Calculations on the O-O pair (O_i–O_i) in β-gallia (charge 0, on the O site with 3 Ga at 1.84 to 1.94 Å, atom: O with 1 O at 1.47 Å and 3 Ga at 1.93 to 2.24 Å, bonded to the defect's own O) with r2SCAN ΔSCF (remark: such values missed their lab check) yield an O 1s BE shift referenced to the same crystallographic site in the pristine host of 1.83 eV, an O 1s core-level shift with respect to the site-averaged pristine bulk value of 1.60 eV, an O 1s initial-state CLS vs. the equivalent site in defect-free bulk of 1.80 eV and a ΔEB(O 1s) due to final-state effects (vs. the same site in the pristine host) of 0.03 eV. With r2SCAN ΔSCF on r2SCAN+rVV10 geometries, we obtain for an N atom (in C12H31MoN4; bonded to H, 2 C and Mo) of reacted Mo(NtBu)2(NMe2)2 (turned into C12H31MoN4 (with H from the slab, on O)) on amorphous SiO2 with 4.1 OH per nm² (coverage 0.34 per nm²) (remark: its lab check passed, but had no case like this; one small patch, and a learned potential made the glass; the surface is metastable, as it has a lower form; other products may be lower) an EB(N 1s) (adsorbate-free surface E_vac = 0, calibrated to one experimental line) of 405.17 eV. Calculations on a rearranged configuration of the OH-covered amorphous Al2O3 surface after exchange of 5.4 OH groups per nm² for Cl (simulation cell with a 1.11 nm² cross-section parallel to the surface) with RPBE//r2SCAN+rVV10 (remark: a rebuilt layer, which a real surface needn't reach; one patch of a glass that a learned potential made) yield a shift of the vacuum level from the unmodified surface, relative to the potential deep in the slab of 2.76 eV. With rev-vdW-DF2, we obtain for an ordered monolayer of the carboxylic acid C7H6O2 (R-COOH → RCOO* + ½ H2, R = phenyl) on unmodified copper (100) (surface density 5.26 molecules per nm², 2 in each cell) an average number of bonds to the surface of 2.5 per molecule and an average O–Cu bond length (molecule–surface) of 2.02 Å. With hybrid DFT (HSE06), we obtain for interstitial fluorine in amorphous indium gallium oxide (In:Ga = 3:1) (site occupied as fluoride at defect charge -1, F bound 1.86 Å from Ga and 2.55 Å from In, electron chemical potential at the CBM, ½F2 reference state) (remark: a learned potential made the glass; not checked against measurements; one site in one model) an energy of formation for charge state -1 of -2.76 eV. Calculations on interstitial H near the interface of a-SiO2 on a-InGaZnO4 (interface model 2) (5.1 Å inside a-InGaZnO4 from interface 2, coordinated by 1 O (q = +1) or 1 Ga (q = -1)) with HISS (remark: one site in one model; shallow levels aren't counted) yield an equilibrium charge state over the entire bandgap of amorphous InGaZnO4 of 1 e. Calculations on a F dopant on a N site (F_N) in alpha-gallium(III) nitride (lowest formation energy configuration for each q) with DD-r2SCAN (remark: not checked against measurements) yield a relaxation volume in charge state +2 with the Fermi level at the valence band maximum of 6.3 Å3, a V_rel (q = +2, EF = CBM) of 18.4 Å3, a dE_f/dε_∥ ((001) biaxial strain, tension positive, charge state +2, EF = E_VBM) of -189 meV/% and a dE_f/dε (uniaxial stress ∥ [100], tensile ε > 0, q = +2, EF = E_VBM) of -64 meV/%. Calculations on vacant N site near the junction of Si3N4 with the (111) surface of Si (at a depth of 2.2 Å in amorphous Si3N4 from interface 2, 3-fold coordinated by Si) with hybrid DFT (HSE06) (remark: one site in one model; this method missed its lab check) yield a (+1/-1) charge transition level above the Si VBM of 0.28 eV, an Ec − E(+1/-1), Si of 0.84 eV, a trap energy ET − EV for the +1/-1 transition, with respect to the a-Si3N4 valence band of 1.61 eV and a CTL (+1/-1) depth below the a-Si3N4 CBM of 2.84 eV. Calculations on a surface Ru atom (bonded to 9 Ru, and to Cl of the adsorbate; 1.2 Å below the adsorbate-free surface's top heavy atom; one of 2 alike) beside intact adsorbed MoCl5 on Ru(0001), with a quarter layer of O in hcp hollows (2×2) (coverage 0.99 per nm²) with r2SCAN ΔSCF on r2SCAN+rVV10 geometries (remark: its lab check passed, but had no case like this; at best metastable, as a reacted form is lower) yield a Ru 3d5/2 BE (vs. EF, one-point calibration to experiment) of 279.67 eV, a Ru 3d5/2 binding energy shift relative to the substrate peak of -0.32 eV, an initial-state term of ΔEB(Ru 3d5/2) relative to the substrate line of -0.28 eV and a final-state contribution to the Ru 3d5/2 core-level shift relative to the substrate peak of -0.04 eV. With r2SCAN+rVV10, we obtain for an inhibitor layer of bis(dimethylamino)dimethylsilane (bound by SiMe2(NMe2)2 → SiC6H17N2* + ½ H2) on bare Mo(110) slab (inhibitor coverage 0.7 nm⁻² (molecules), 1.54 nm² cell) a surface coverage θ from the molecules' van der Waals radii of 0.35, a largest pinhole diameter of 7.2 Å and a mean vertical distance from the surface to the molecules' topmost atoms of 5.2 Å. Calculations on the reaction Cu(hfac)(vtms)* → Cu(CF3C(O)CC(CF3)O)(vtms)* + H* on Al-terminated θ-CuAl2(001) precovered with 5.5 CH3 per nm² (1.83 nm² cell, hfac: hexafluoroacetylacetonate, vtms: vinyltrimethylsilane, SiC5H12) with harmonic transition-state theory on optB88-vdW//rev-vdW-DF2 (remark: the same calculation in rev-vdW-DF2 missed its lab check on clean surfaces' barriers; the surface itself rearranges; the layer rearranges into a higher form than its reference, and a lower one may exist; it may split as it lands; may be too fast, as any rise to the separated fragments isn't counted) yield a log₁₀ of the forward rate constant kf (s⁻¹) at 200 °C of -7.9, a log₁₀ of the forward rate constant kf (s⁻¹) at 300 °C of -4.2 and a log₁₀ of the forward rate constant kf (s⁻¹) at 400 °C of -1.5. With PBE0-D3(BJ)//ωB97X-D3(BJ), we obtain for the gas-phase dissociative ionization e⁻ + HfCl3(OMe) → HfCl3⁺ + OCH3 + 2 e⁻ (remark: not checked against measurements) an Eth (thermochemical, 0 K) of 12.93 eV. With HSE06 on r2SCAN geometries, we obtain for an O atom (neighbours Ga at 1.86 Å (which has 4 O), In at 2.14 Å (4 O), In at 2.14 Å (5 O); 2.61 Å from the defect) at an O vacancy (charge +1; the missing O was bonded to 2 In, 1 Ga and 1 Zn; nearest metals Ga at 1.9 Å, Zn at 2.0 Å, In at 2.2 Å, In at 2.3 Å and Ga at 3.7 Å) in amorphous phase of InGaZnO4 (270 K/ps quench) (remark: a learned potential made the glass; it may ionize in a larger cell; this form is never the stable one in HSE06) a l = 0 component of the spin population in the atom's PAW augmentation sphere of 0.016 electrons and an atomic p spin population (PAW sphere) of 0.019 electrons. Calculations on a free-standing 4 nm thick (111) film of Ir (Fm-3m) (18 atomic layers) with RPBE on rescaled r2SCAN geometries (remark: this method missed its lab check on elements' work functions) yield a workfunction ϕ of 5.35 eV. Calculations on an O atom (bonded to 3 In at 2.09 to 2.22 Å) in In2O3 in the amorphous phase (pristine, quenched model 1) with LAK on r2SCAN geometries (remark: such values missed their lab check; a learned potential made the glass) yield a ¹⁷O quadrupole coupling C_Q (eQV_zz/h) of -2.79 MHz. With B2GP-PLYP-D3(BJ)//ωB97X-D3(BJ), we obtain for the gas-phase dissociative ionization e⁻ + RuO3F → RuO2F + O⁺ + 2 e⁻ (remark: not checked against measurements) an Eth (thermochemical, 0 K) of 16.69 eV. With G0W0@r2SCAN + r2SCAN+rVV10 relaxation energies, we obtain for Ti on Mo's site in 2H-MoS2 (P63/mmc) (remark: less sure for a partly filled d or f shell; not converged with the cell's size; not checked against measurements) a trap level Et − Ev (−/2−) of 0.84 eV. With r2SCAN-D4//ωB97X-D3(BJ), we obtain for the gas-phase reaction MoOCl4 + Si(OH)(OSiH3)3 → Mo(OSi(OSiH3)3)(OH)Cl4 (second reactant: a molecular model of a lone silanol; surface modeled: silica) (remark: not checked against measurements) a ΔHr(T = 298 K) of 2.8 kJ mol⁻¹. Calculations on a N dopant on an O site (N_O) in α-quartz germanium oxide (charge 0, spin 1/2, about C1 symmetry, nucleus: O with 2 Ge at 1.74 to 1.75 Å, 3.29 Å from the atom with the most spin) with hybrid DFT (HSE06) yield an isotropic ¹⁷O hyperfine constant A_iso of -3.18 MHz, an electron–nuclear dipolar coupling constant T for ¹⁷O (A∥ = A_iso + 2T) of -1.03 MHz, a ¹⁷O NQCC of -7.53 MHz, a ηQ of 0.63, a spin density integrated over the atom's Voronoi cell of 0.006 electrons and a PAW-sphere p spin population of the atom of 0.004 electrons. With DFT (LDA), we obtain for polar orthorhombic (Pca21) ZrO2 with Ge on 6.25% of the cation sites ((001) film at -1% biaxial strain, one quasi-random Zr30Ge2O64 cell, lowest unconstrained path found for polarization reversal in 32 formula units) (remark: not checked against measurements; the path passes a structure below both polar states) a ferroelectric switching barrier of 6.3 meV per formula unit. Calculations on a Be dopant on a Si site (Be_Si) in 4H-silicon carbide (Si(h) site, total magnetization 2 μ_B (q = 0) and 1 μ_B (q = -1)) with DFT (r2SCAN) (remark: the spin is unsure) yield a ΔQ in the one-dimensional configuration coordinate diagram (0/-1) of 0.63 amu^½ Å and a max. atomic displacement, 0/-1 of 0.14 Å. With ωB97M-V//ωB97X-D3(BJ), we obtain for the gas-phase dissociation ZrCpMe2⁻ → ZrCpMe + CH3⁻ (remark: not checked against measurements; a ground state's spin is unsure) a dissociation energy at 0 K of 3.30 eV. With RPBE, we obtain for Hf on Ti's site in rock-salt TiN (Fm-3m) (remark: not checked against measurements) an isotropic elastic dipole (positive for lattice expansion) of 8.7 eV. With r2SCAN+rVV10, we obtain for the added Al atom (originally bonded to 5 F) carrying 2 Br (the surface has 2 F fewer) on α-AlF3(01-12) with an added AlF3 monomer (simulation cell with a 1.92 nm² cross-section parallel to the surface) (remark: a state may be metastable) an Al Bader charge of 2.53 e, a sum of the Bader charges of the ligands of -1.52 e, an outward displacement Δz of the aluminum atom of 0.18 Å, a minimum bond length of the Al atom to the surface of 1.80 Å and a Nb(Al–surface), remaining of 3. With DFT (r2SCAN), we obtain for wurtzite AlN with 8.33% Zn and 8.33% Hf on the cation sublattice ((0001) film, -2% biaxial strain, one Al40Zn4Hf4N48 SQS) (remark: the same calculation in r2SCAN+rVV10 missed its lab check) a thickness coupling coefficient kt² of 4.8 %. With r2SCAN+rVV10, we obtain for magnesium-doped Hf0.5Zr0.5O2 in the polar Pca2_1 phase, Mg on 3.12% of cation sites with compensating V_O on 1.56% of O sites (lattice-matched to the polar phase's (001) plane under +2% biaxial strain, own minimum-energy orientation, cation disorder from a single Zr16Hf15MgO63 SQS) (remark: not checked against measurements) a total energy difference with respect to the Pca2_1 ferroelectric film of -14.5 meV per formula unit. With DFT (r2SCAN), we obtain for an In atom (bonded to 5 O; 2.63 Å from the defect) at an O vacancy (charge +2; the missing O was bonded to 2 In and 1 Zn; nearest metals Zn at 2.0 Å, In at 2.3 Å, In at 2.6 Å, Ga at 3.2 Å and Zn at 3.3 Å) in a-InGaZnO (In:Ga:Zn = 3:1:2) (remark: not checked against measurements; a learned potential made the glass; without the cell's charged background, about 0.2 eV higher per unit of positive charge; with the core hole its sign may differ) an initial-state In 1s core-level binding energy shift relative to the In average in the defect-free film of 0.32 eV and an initial-state In 1s core-level binding energy shift relative to the same atom in the defect-free structure of 0.54 eV. Calculations on N at an interstitial site (N_i) in zincite (zinc(II) oxide) (charge +2, spin 1/2, about Cs symmetry, nucleus: Zn with 3 O at 1.89 to 1.96 Å and 1 N at 1.97 Å, 1.97 Å from the atom with the most spin) with r2SCAN on HSE06 geometries (remark: this charge is never the stable one; the isotropic part lacks core polarization) yield a ⁶⁷Zn Fermi contact parameter a of -14.6 MHz and a ⁶⁷Zn anisotropic hyperfine constant b (A∥ = a + 2b) of 0.82 MHz. Calculations on an O dopant on a Te site (O_Te) in alpha-antimony tritelluride (substitutional on Wyckoff letter c (multiplicity 6), antimony coordination number 3, mean neighbour distance 3.00 Å) with hybrid DFT (HSE06) (remark: a lower state may be missing; this method missed its lab check) yield an only stable charge state q of 0.00 e. With PBEsol + transition-state theory with r2SCAN vibrations, we obtain for an adsorbed La atom on Si-terminated LaSi2(101) (ThSi2 type) (ideal, unreconstructed surface) (remark: the same calculation in r2SCAN missed its lab check on pure metals' adatoms; its lowest form is Si vacancy plus Si adatom plus La adatom; a lower path may exist; a lower form of the defect may exist; another, rearranged cut of this plane is lower; this ideal face wouldn't be stable in equilibrium) a log10 D_defect (cm²/s) at 300 °C, ⊥ [010] of -23.4, a log10 of the surface diffusion coefficient for mass transport times layer thickness, δD_s in cm³/s, at 100 °C across [010] for the stoichiometric crystal of -45.6, a log10 of the surface diffusion coefficient for mass transport times layer thickness, δD_s in cm³/s, at 300 °C across [010] for the stoichiometric crystal of -33.0 and a log10 of the surface diffusion coefficient for mass transport times layer thickness, δD_s in cm³/s, at 400 °C across [010] for the stoichiometric crystal of -29.4. With PBE0-D3(BJ)/SMD//B3LYP-D4, we obtain for the aqueous oxidation of the Si-Si bond of SiH2(OH)-SiH2PH2 (a cluster model of phosphorus-doped silicon) by HO2⁻ (stepwise oxidative pathway, 1 M etchant, 3 added explicit waters) (remark: this method missed its lab check; the change with temperature is unreliable) a log10 k (Eyring, per bond, k in s⁻¹, 80 °C, 1 M etchant) of 6.7. With DFT-PBEsol, we obtain for HfO2:Ba (3.12 cat%) in the monoclinic P21/c phase with compensating V_O on 1.56% of sites (lattice-matched to the polar phase's (111) plane under +3% biaxial strain, own minimum-energy orientation, cation disorder from a single Hf31BaO63 SQS) (remark: not checked against measurements) a total energy difference with respect to the Pca2_1 ferroelectric film of -51.4 meV per formula unit.